At the r2SCAN+rVV10 level, a substrate-free HfO2 film 6 cation layers thick, cut parallel to the (101) plane of the tetragonal P42/nmc crystal (indexed on a 3.6 × 3.6 × 5.2 Å cell, bare, doped with 1 Al for Hf and 1 interstitial H per 45 Å² cell, dopants in the outermost cation layer) (remark: not checked against measurements; includes the doped film's leaving its phase) shows an E_sol (from α-Al2O3 and H2O, releasing m-HfO2) of -1.116 eV per Al and a change in the vacuum level difference across the slab relative to the undoped slab (surface closer to the dopants minus surface farther away) of -2.78 eV.